Relaxed structures from a DFT study of interstitial O near the interface of amorphous ZrO2 on amorphous Al2O3

They can include metastable forms and reference structures, such as a clean host or a free molecule. Learned potentials proposed many of the starting structures, and made any amorphous part.

A periodic cell (Al52O159Zr40), relaxed in r2SCAN:
251
Lattice="11 0 0 0 11 0 0 0 23.5601" pbc="T T T"
O 0.693 4.493 0.136
Al 3.269 7.121 0.079
Zr 0.011 6.542 0.157
Zr 4.615 2.248 0.423
Zr 1.1 9.445 0.391
O 9.594 3.074 0.519
O 3.712 5.395 0.546
O 2.3 0.131 0.582
O 7.067 7.223 0.551
Zr 8.113 1.765 0.839
Zr 4.469 9.969 1.041
O 10.087 8.27 1.055
Zr 8.026 8.898 1.07
O 1.66 7.521 1.265
O 4.365 7.765 1.407
O 8.59 10.912 1.434
O 7.426 4.955 1.616
O 0.837 1.921 1.666
O 6.299 9.803 1.77
Zr 5.327 5.787 1.881
O 4.321 1.074 1.996
O 4.995 3.664 1.995
O 10.211 5.847 2.115
Zr 10.981 3.784 2.153
O 0.783 9.748 2.415
O 6.941 1.587 2.603
O 3.344 9.866 2.719
Zr 2.091 0.59 2.773
O 1.594 4.286 3.072
Zr 10.616 8.001 3.065
O 8.478 8.893 3.12
Zr 2.926 7.928 3.24
Zr 8.26 5.299 3.425
O 3.89 6.147 3.354
O 6.603 6.649 3.416
Zr 7.391 10.742 3.474
Zr 5.162 2.393 3.588
O 9.479 3.571 3.58
O 1.223 7 3.921
O 3.277 1.62 4.12
O 9.054 0.707 4.206
O 6.931 3.882 4.259
O 9.372 6.908 4.408
O 0.979 0.72 4.468
O 6.031 9.513 4.471
Zr 2.614 5.003 4.598
O 4.38 3.95 4.66
Zr 7.441 7.909 4.887
Zr 8.351 2.473 5.029
O 10.885 8.919 4.97
O 6.461 1.409 5.142
O 3.365 8.378 5.151
Zr 10.399 10.796 5.514
O 8.436 9.641 5.624
O 1.814 3.386 5.67
O 7.523 5.926 5.725
Zr 2.32 1.385 5.991
Zr 5.747 4.804 5.992
Zr 10.895 7.112 6.079
O 4.127 0.347 6.202
O 1.597 5.909 6.197
Zr 4.733 9.381 6.169
O 10.073 1.926 6.286
O 10.198 5.136 6.337
O 4.155 5.974 6.445
O 6.494 8.256 6.676
O 7.839 3.371 6.776
O 1.271 10.833 6.771
O 4.839 3.252 7.121
Zr 5.718 1.375 7.293
Zr 0.76 4.096 7.256
Zr 8.478 5.215 7.544
O 1.076 8.079 7.472
O 9.879 10.452 7.544
O 7.751 0.774 7.57
O 9.358 7.321 7.649
Zr 7.795 9.666 7.565
Zr 2.859 6.926 7.734
O 5.807 10.342 7.897
O 1.582 2.289 7.958
O 6.413 5.239 7.97
O 3.766 8.736 8.011
Zr 9.455 1.651 8.2
Zr 0.686 9.86 8.439
O 10.045 3.699 8.501
O 1.519 5.457 8.571
O 3.952 0.994 8.719
O 6.17 2.362 9.046
Zr 5.113 4.122 9.041
O 4.151 6.046 9.431
O 10.79 0.728 9.54
O 8.402 9.29 9.494
O 8.603 5.583 9.576
Zr 4.35 10.148 9.6
O 3.216 3.713 9.749
Zr 2.434 1.787 9.79
O 2.123 10.344 9.757
Zr 9.461 7.455 9.903
O 8.63 2.3 10.115
O 0.043 8.697 10.077
O 2.293 7.393 10.23
O 5.819 8.578 10.199
O 6.04 0.096 10.535
Zr 2.141 5.355 10.505
Zr 9.681 4.122 10.634
O 0.832 3.773 10.675
Zr 6.721 1.937 10.931
O 5.894 3.966 10.972
Zr 4.527 7.247 11.05
O 10.638 6.081 11.117
Zr 7.291 9.607 11.189
O 3.639 0.517 11.255
O 4.078 1.916 11.373
Zr 10.267 0.789 11.491
Zr 1.595 8.938 11.526
O 3.681 9.047 11.451
O 8.471 7.864 11.608
O 1.385 1.477 11.705
O 8.214 0.461 11.924
O 10.206 2.682 12.205
O 8.331 4.466 12.191
O 3.307 5.939 12.201
O 6.218 6.554 12.192
Al 6.594 4.824 12.291
O 10.989 10.116 12.338
Al 0.919 3.16 12.37
Al 2.853 1.188 12.832
Al 10.81 6.288 12.892
O 6.608 2.19 12.978
O 1.185 7.447 13.001
Al 7.583 7.364 13.139
O 0.691 4.767 13.227
O 7.006 9.133 13.179
O 2.139 10.49 13.442
O 2.263 2.874 13.535
Al 8.19 1.38 13.614
O 9.148 6.351 13.711
O 4.308 0.649 13.805
Al 2.805 6.613 13.812
O 9.866 0.745 13.899
O 6.674 4.657 14.062
Al 0.388 10.69 14.118
Al 8.46 4.585 14.17
O 3.591 8.21 14.162
Al 5.667 1.577 14.343
Al 3.622 10.038 14.438
O 8.742 2.862 14.506
O 7.059 0.493 14.743
O 4.43 5.883 14.659
Al 1.58 4.079 14.842
O 6.812 7.332 14.909
Al 6.887 9.723 14.857
O 0.886 1.206 15.139
Al 10.288 2.133 15.16
O 1.996 5.832 15.246
Al 4.947 7.553 15.197
Al 5.44 4.629 15.31
O 10.853 9.639 15.426
O 10.9 3.837 15.534
O 5.225 9.502 15.459
O 5.259 2.826 15.553
O 8.258 9.187 15.836
O 8.467 5.221 15.982
O 3.119 10.818 15.961
Al 8.232 7.319 16.096
Al 2.248 1.351 16.234
O 2.457 3.201 16.172
O 10.007 7.085 16.404
O 9.658 1.218 16.537
Al 10.282 5.196 16.628
Al 9.348 10.417 16.569
Al 0.084 8.453 16.71
O 4.334 7.353 16.856
Al 2.306 6.257 16.994
O 5.877 4.895 17.065
Al 4.374 10.315 17.192
Al 5.522 2.412 17.327
O 1.657 7.921 17.346
O 5.324 0.74 17.5
O 7.267 2.853 17.531
Al 7.666 4.659 17.509
O 0.755 5.509 17.55
O 7.369 7.162 17.676
Al 8.514 1.65 17.771
O 10.362 9.684 17.841
O 8.036 10.969 17.826
O 2.499 1.552 17.946
Al 2.552 3.393 17.972
Al 5.624 7.622 18.008
O 9.604 4.378 18.123
O 3.215 5.178 18.091
O 5.548 9.343 18.21
O 2.988 10.075 18.393
O 4.424 3.163 18.594
Al 4.927 4.975 18.646
Al 2.152 8.658 18.884
Al 6.892 10.238 18.908
O 1.171 3.538 19.142
Al 0.161 5.04 19.22
O 9.119 2.06 19.344
O 7.615 5.109 19.251
O 5.329 6.582 19.371
Al 10.697 10.371 19.442
Al 2.683 0.504 19.45
Al 8.004 6.953 19.463
O 0.854 0.633 19.741
O 9.734 6.86 19.665
O 7.654 8.837 19.709
Al 8.814 3.841 19.79
O 0.701 8.985 19.857
O 1.128 6.237 20.165
O 3.064 7.907 20.16
O 6.692 0.419 20.29
Al 0.988 2.302 20.397
O 2.742 1.992 20.485
O 5.345 4.429 20.465
Al 3.973 3.206 20.581
Al 0.012 7.548 20.603
O 9.446 10.783 20.588
Al 8.252 1.276 20.737
O 10.258 4.242 20.746
O 3.74 10.625 20.764
Al 2.693 6.3 21.003
O 7.842 3.049 21.087
Al 5.707 6.075 21.196
O 7.261 6.942 21.192
O 2.973 4.516 21.343
Al 7.231 8.681 21.413
Al 3.951 8.87 21.392
Al 5.262 0.279 21.455
O 5.058 2.217 21.602
O 5.649 9.354 21.72
Al 6.369 3.457 21.863
O 4.308 6.943 21.948
O 0.413 2.388 22.098
O 0.043 8.059 22.309
Al 9.499 10.61 22.339
O 8.426 0.987 22.508
Al 10.31 3.834 22.552
O 6.348 5.063 22.623
O 1.927 6.336 22.65
O 8.382 9.269 22.607
O 9.377 5.483 22.954
O 3.081 8.914 23.04
Al 2.459 4.533 23.109
O 0.032 10.943 23.095
O 5.083 0.348 23.234
O 2.729 2.76 23.435
Al 1.24 1.511 23.494
O 6.567 2.691 23.519
Al 7.718 5.685 23.549

A periodic cell (Al52O159Zr40), relaxed in r2SCAN:
251
Lattice="11 0 0 0 11 0 0 0 23.5601" pbc="T T T"
Al 7.714 5.687 0.012
O 0.684 4.505 0.125
Al 3.255 7.135 0.072
Zr 0.004 6.555 0.15
Zr 4.608 2.276 0.434
Zr 1.092 9.46 0.403
O 9.592 3.083 0.512
O 3.706 5.412 0.539
O 2.297 0.144 0.59
O 7.055 7.222 0.584
Zr 8.107 1.78 0.834
Zr 4.453 9.984 1.027
O 10.08 8.281 1.061
Zr 8.024 8.903 1.081
O 1.653 7.528 1.251
O 4.356 7.79 1.393
O 8.572 10.923 1.434
O 7.43 4.954 1.636
O 0.83 1.925 1.677
O 6.285 9.811 1.767
Zr 5.326 5.819 1.885
O 4.317 1.107 2.005
O 4.998 3.697 1.995
Zr 10.967 3.793 2.143
O 10.216 5.857 2.115
O 0.8 9.733 2.428
O 6.939 1.619 2.593
O 3.355 9.895 2.717
Zr 2.113 0.62 2.793
O 1.595 4.288 3.041
Zr 10.618 7.986 3.068
O 8.469 8.906 3.134
Zr 2.913 7.957 3.231
O 3.877 6.179 3.337
Zr 7.347 10.762 3.444
Zr 8.246 5.292 3.454
O 6.595 6.632 3.45
Zr 5.162 2.443 3.599
O 9.475 3.553 3.572
O 1.233 6.968 3.906
O 3.283 1.679 4.13
O 9.027 0.639 4.251
O 6.945 3.877 4.308
O 9.372 6.906 4.412
O 1.022 0.697 4.498
O 6.085 9.518 4.517
O 4.386 4.024 4.645
Zr 2.582 5.031 4.564
Zr 7.458 7.922 4.919
Zr 8.372 2.448 5.033
O 10.94 8.902 4.966
O 6.468 1.409 5.115
O 3.37 8.395 5.125
Zr 10.436 10.771 5.529
O 1.853 3.402 5.642
O 8.541 9.515 5.727
O 7.531 5.92 5.763
Zr 2.375 1.376 6.038
Zr 5.715 4.869 6.01
O 4.187 0.288 6.075
Zr 10.886 7.108 6.09
O 10.13 1.903 6.241
O 1.603 5.926 6.218
Zr 4.717 9.33 6.227
O 10.199 5.125 6.298
O 4.178 6.042 6.505
O 6.501 8.253 6.721
O 7.966 3.285 6.831
O 1.314 10.806 6.789
O 4.851 3.23 7.079
Zr 5.701 1.333 7.215
Zr 0.774 4.118 7.21
O 7.764 0.758 7.508
O 1.065 8.062 7.502
Zr 8.498 5.181 7.561
Zr 7.794 9.67 7.603
O 9.912 10.492 7.588
O 9.408 7.254 7.693
Zr 2.84 6.929 7.815
O 1.527 2.31 7.863
O 5.796 10.363 7.936
O 6.439 5.143 7.985
Zr 9.471 1.677 8.129
O 3.743 8.741 8.059
Zr 0.701 9.844 8.448
O 3.752 0.946 8.469
O 10.078 3.719 8.497
O 1.597 5.372 8.605
O 6.101 2.235 9.044
Zr 5.104 4.02 9.037
O 10.902 0.83 9.525
O 4.178 5.932 9.474
O 8.446 9.257 9.504
O 8.608 5.554 9.599
Zr 2.245 1.703 9.706
Zr 4.337 10.317 9.67
O 2.087 10.373 9.812
O 3.269 3.525 9.851
Zr 9.488 7.41 9.916
O 8.676 2.268 10.086
O 0.074 8.659 10.085
O 2.353 7.34 10.203
O 5.838 8.597 10.213
Zr 2.248 5.242 10.536
O 6.11 0.076 10.561
O 0.867 3.704 10.64
Zr 9.723 4.102 10.63
Zr 6.821 1.913 10.898
O 3.754 0.919 10.998
O 5.911 3.873 10.958
Zr 4.53 7.281 11.001
O 10.662 6.019 11.135
Zr 7.323 9.572 11.198
O 3.674 9.099 11.433
Zr 10.3 0.782 11.482
Zr 1.603 8.907 11.531
O 8.5 7.822 11.622
O 1.365 1.383 11.737
O 8.256 0.445 11.927
O 10.265 2.687 12.206
O 8.326 4.41 12.175
O 3.344 5.998 12.2
O 6.227 6.517 12.164
Al 1.019 3.1 12.338
Al 6.59 4.782 12.265
O 10.994 10.092 12.336
Al 2.988 1.039 12.582
O 3.008 3.046 12.633
O 6.615 2.154 12.942
Al 10.854 6.23 12.898
O 1.192 7.422 13.006
Al 7.584 7.32 13.127
O 0.84 4.726 13.222
O 7.02 9.098 13.181
O 2.174 10.465 13.396
Al 8.197 1.353 13.605
O 4.38 0.571 13.662
O 9.184 6.279 13.705
O 2.125 2.65 13.813
Al 2.813 6.62 13.807
O 9.885 0.746 13.893
O 6.661 4.625 14.046
Al 0.409 10.695 14.107
Al 8.451 4.56 14.165
O 3.605 8.21 14.162
Al 5.666 1.551 14.298
Al 3.651 10.037 14.411
O 8.724 2.84 14.5
O 7.059 0.477 14.733
O 4.412 5.863 14.665
Al 6.889 9.707 14.847
Al 1.503 4.184 14.939
O 6.809 7.305 14.902
O 0.858 1.205 15.195
Al 10.27 2.13 15.158
Al 4.944 7.534 15.199
Al 5.421 4.597 15.292
O 1.976 5.901 15.272
O 10.866 9.638 15.412
O 5.226 2.78 15.534
O 10.835 3.876 15.525
O 5.231 9.491 15.467
O 8.254 9.181 15.836
O 3.19 10.912 15.907
O 8.439 5.226 15.99
Al 8.209 7.318 16.107
Al 2.262 1.407 16.215
O 2.417 3.278 16.209
O 9.984 7.096 16.416
O 9.629 1.223 16.532
Al 9.331 10.423 16.57
Al 10.244 5.228 16.651
Al 0.073 8.462 16.706
O 4.305 7.337 16.856
Al 2.318 6.291 17.025
O 5.846 4.873 17.052
Al 4.372 10.344 17.183
Al 5.511 2.413 17.328
O 1.639 7.939 17.36
O 7.254 2.857 17.519
Al 7.635 4.662 17.505
O 0.748 5.516 17.544
O 5.348 0.739 17.566
O 7.334 7.17 17.673
Al 8.493 1.651 17.772
O 10.354 9.696 17.834
O 8.022 10.969 17.827
O 2.52 1.581 17.93
Al 2.545 3.421 18.004
Al 5.593 7.63 18.011
O 9.595 4.396 18.137
O 3.201 5.203 18.14
O 5.51 9.345 18.207
O 2.96 10.101 18.354
O 4.422 3.177 18.599
Al 4.924 4.982 18.658
Al 2.135 8.69 18.886
Al 6.844 10.269 18.894
O 1.154 3.546 19.151
Al 0.15 5.046 19.221
O 7.591 5.117 19.244
O 9.1 2.072 19.341
Al 2.681 0.525 19.43
O 5.32 6.591 19.374
Al 10.684 10.388 19.436
Al 7.973 6.976 19.463
O 0.849 0.65 19.718
O 9.703 6.893 19.663
O 7.611 8.862 19.7
Al 8.798 3.855 19.791
O 0.687 9.006 19.863
O 3.053 7.925 20.149
O 1.105 6.256 20.159
O 6.677 0.434 20.296
Al 0.981 2.306 20.402
O 2.736 2.005 20.476
O 5.336 4.444 20.477
Al 3.965 3.22 20.591
Al 10.987 7.566 20.6
O 9.44 10.795 20.589
Al 8.239 1.286 20.738
O 10.242 4.259 20.747
O 3.734 10.636 20.74
Al 2.676 6.314 20.99
O 7.831 3.061 21.088
Al 5.696 6.091 21.207
O 7.243 6.966 21.192
O 2.957 4.529 21.337
Al 7.213 8.707 21.408
Al 3.938 8.884 21.387
Al 5.246 0.299 21.457
O 5.049 2.234 21.606
O 5.63 9.374 21.735
Al 6.361 3.474 21.867
O 4.293 6.961 21.941
O 0.405 2.395 22.098
O 0.02 8.071 22.306
Al 9.489 10.616 22.341
O 8.417 0.996 22.506
Al 10.303 3.847 22.548
O 6.346 5.08 22.631
O 1.915 6.351 22.638
O 8.365 9.279 22.611
O 9.365 5.494 22.959
O 3.064 8.931 23.03
Al 2.451 4.55 23.107
O 0.02 10.953 23.103
O 5.067 0.373 23.236
O 2.72 2.775 23.436
Al 1.233 1.522 23.504
O 6.562 2.708 23.519

A periodic cell (Al52O159Zr40, charge -1, net moment 1 μB), relaxed in r2SCAN:
251
Lattice="11 0 0 0 11 0 0 0 23.5601" pbc="T T T"
O 0.718 4.509 0.13
Al 3.307 7.131 0.069
Zr 0.039 6.559 0.169
Zr 4.648 2.259 0.419
Zr 1.116 9.459 0.366
O 9.616 3.104 0.495
O 3.756 5.407 0.537
O 2.313 0.143 0.563
O 7.07 7.229 0.556
Zr 8.135 1.787 0.788
O 10.082 8.289 1.041
Zr 8.02 8.924 1.039
Zr 4.477 9.987 1.037
O 1.673 7.553 1.267
O 4.382 7.776 1.416
O 8.607 10.932 1.372
O 7.446 4.979 1.606
O 0.851 1.947 1.65
O 6.306 9.826 1.76
Zr 5.371 5.814 1.883
O 4.331 1.073 1.985
O 5.011 3.676 2.009
O 10.224 5.868 2.115
Zr 10.997 3.812 2.15
O 0.755 9.812 2.382
O 6.94 1.612 2.52
O 3.328 9.871 2.714
Zr 2.081 0.605 2.756
O 1.621 4.337 3.053
Zr 10.616 8.087 3.056
O 8.484 8.953 3.112
Zr 2.966 7.941 3.276
Zr 8.291 5.358 3.417
O 3.931 6.153 3.372
O 6.642 6.708 3.394
Zr 7.407 10.805 3.462
Zr 5.19 2.383 3.584
O 9.495 3.61 3.569
O 1.23 7.095 3.923
O 3.28 1.626 4.094
O 9.092 0.759 4.153
O 6.949 3.938 4.232
O 9.382 6.979 4.4
O 0.979 0.754 4.46
O 6.029 9.571 4.461
Zr 2.676 4.982 4.596
O 4.415 3.902 4.726
Zr 7.441 7.976 4.896
O 6.54 1.406 5.044
Zr 8.354 2.509 5.018
O 10.878 8.987 4.977
O 3.414 8.411 5.199
Zr 10.391 10.867 5.526
O 1.79 3.411 5.628
O 8.438 9.736 5.643
O 7.525 6.008 5.726
Zr 2.337 1.431 5.971
Zr 5.837 4.773 6.015
Zr 10.914 7.157 6.053
O 1.619 5.937 6.15
Zr 4.762 9.515 6.182
O 4.17 0.492 6.257
O 9.998 1.964 6.289
O 10.2 5.186 6.271
O 4.196 5.975 6.404
O 7.702 3.476 6.728
O 6.496 8.374 6.687
O 1.283 10.895 6.775
Zr 0.752 4.166 7.215
O 4.867 3.366 7.273
O 1.093 8.105 7.457
Zr 5.689 1.517 7.589
Zr 8.514 5.248 7.571
Zr 2.928 6.965 7.616
Zr 7.779 9.803 7.594
O 9.896 10.515 7.588
O 7.736 0.905 7.749
O 9.399 7.28 7.686
O 1.575 2.374 7.906
O 5.786 10.426 7.944
O 6.455 5.371 8
O 3.73 8.813 8.006
Zr 9.529 1.705 8.291
O 10.04 3.78 8.418
Zr 0.718 9.898 8.45
O 1.598 5.485 8.551
O 3.937 1.092 8.794
Zr 5.138 4.388 9.153
O 6.101 2.537 9.356
O 4.035 6.18 9.412
O 10.976 0.811 9.529
O 8.359 9.316 9.468
O 8.582 5.543 9.632
Zr 4.303 10.217 9.626
Zr 2.197 1.809 9.789
O 2.149 10.495 9.785
O 3.237 3.659 9.941
Zr 9.43 7.462 9.894
O 0.031 8.762 10.05
O 8.942 2.294 10.201
O 5.701 8.607 10.163
Zr 2.051 5.36 10.513
O 2.257 7.399 10.564
O 5.885 0.139 10.671
O 0.767 3.706 10.656
Zr 9.633 4.14 10.754
O 10.71 6.138 11.015
Zr 4.402 7.43 11.108
O 5.637 4.297 11.161
Zr 7.239 9.691 11.178
O 3.637 1.343 11.349
Zr 5.48 2.13 11.267
Zr 10.186 0.879 11.485
O 8.259 7.766 11.483
O 3.619 9.276 11.473
Zr 1.492 9.008 11.624
O 1.279 1.446 11.776
O 8.313 0.252 11.978
O 3.383 5.758 12.254
O 10.911 10.13 12.321
O 10.213 2.69 12.398
Al 0.904 3.192 12.403
O 5.866 6.678 12.388
O 9.102 4.91 12.642
Al 5.179 5.02 12.828
Al 2.731 1.146 12.89
O 6.644 1.966 12.88
Al 10.461 6.251 12.869
O 0.94 7.477 13.02
Al 7.415 7.383 13.082
O 6.876 9.144 13.118
O 4.676 3.159 13.227
O 0.862 4.911 13.153
O 2.076 10.393 13.42
O 2.258 2.871 13.539
Al 8.104 1.149 13.624
Al 2.381 6.557 13.653
O 4.225 0.56 13.772
O 9.015 7.017 13.918
O 9.795 0.631 13.979
O 6.621 4.532 14.005
O 3.458 8.028 14.037
Al 0.309 10.62 14.099
Al 8.341 4.344 14.172
Al 5.543 1.597 14.29
Al 3.573 9.941 14.403
O 4.528 5.599 14.548
O 8.603 2.662 14.553
O 6.892 0.389 14.747
Al 6.776 9.594 14.849
Al 1.612 4.062 14.851
O 6.661 7.38 14.902
O 0.906 1.174 15.034
Al 4.827 7.356 15.047
Al 10.253 2.066 15.093
O 2.057 5.791 15.248
O 10.89 3.798 15.411
Al 5.496 4.392 15.39
O 5.065 9.394 15.388
O 10.873 9.595 15.452
O 5.315 2.626 15.748
Al 8.378 7.268 15.731
O 8.515 5.136 15.847
O 8.232 9.171 15.793
O 3.101 10.788 15.941
Al 2.215 1.308 16.21
O 2.445 3.152 16.166
O 10.077 7.007 16.388
O 9.774 1.194 16.567
Al 10.333 5.161 16.567
Al 9.331 10.382 16.552
O 4.253 7.135 16.731
Al 0.091 8.4 16.727
Al 2.417 6.231 16.986
O 5.896 4.876 17.071
Al 4.348 10.206 17.142
O 1.672 7.87 17.362
Al 5.629 2.235 17.479
Al 7.7 4.843 17.497
O 0.829 5.425 17.499
O 7.47 6.954 17.52
O 7.32 2.865 17.627
O 5.401 0.539 17.749
O 8.042 0.011 17.777
Al 8.607 1.675 17.759
Al 5.682 7.43 17.79
O 10.336 9.628 17.84
O 2.53 1.503 17.921
Al 2.565 3.343 17.964
O 5.562 9.149 17.983
O 9.613 4.429 18.086
O 3.244 5.09 18.122
O 3.004 10.023 18.381
O 4.475 3.073 18.622
Al 4.961 4.894 18.656
Al 6.738 10.297 18.717
Al 2.156 8.62 18.887
O 1.163 3.483 19.119
Al 0.193 5.007 19.175
O 9.225 2.047 19.344
O 7.636 5.13 19.285
O 5.368 6.547 19.271
Al 2.699 0.466 19.433
Al 8.012 7.004 19.388
Al 10.692 10.332 19.421
O 9.729 6.939 19.649
O 7.576 8.878 19.555
O 0.865 0.589 19.714
Al 8.808 3.833 19.753
O 0.722 8.972 19.861
O 1.128 6.215 20.153
O 3.078 7.878 20.156
O 6.689 0.392 20.255
Al 0.975 2.254 20.373
O 2.735 1.963 20.47
O 5.321 4.433 20.463
Al 3.96 3.184 20.586
Al 0.019 7.538 20.602
O 9.45 10.746 20.572
Al 8.256 1.246 20.674
O 10.247 4.255 20.723
O 3.753 10.606 20.742
O 7.797 3.004 20.988
Al 2.705 6.28 20.992
Al 5.76 6.103 21.128
O 7.273 7.023 21.127
O 2.962 4.498 21.344
Al 7.249 8.766 21.287
Al 5.276 0.272 21.437
Al 3.979 8.849 21.375
O 5.057 2.215 21.599
O 5.661 9.37 21.704
Al 6.375 3.467 21.817
O 4.347 6.936 21.92
O 0.433 2.401 22.081
O 0.077 8.065 22.31
Al 9.504 10.62 22.325
O 8.449 1.015 22.459
Al 10.34 3.86 22.527
O 6.432 5.087 22.544
O 1.962 6.347 22.649
O 8.369 9.288 22.567
O 9.411 5.514 22.946
O 3.114 8.917 23.029
Al 2.487 4.542 23.113
O 0.046 10.954 23.07
O 5.1 0.356 23.224
O 2.756 2.769 23.44
Al 1.259 1.53 23.479
O 6.583 2.73 23.485
Al 7.746 5.707 23.532
